1. HfW3Se7Te (No. 156): r2SCAN+SOC density of electronic states g(E) within roughly 0.4 eV on either side of the Fermi level 0.141 states/eV per atom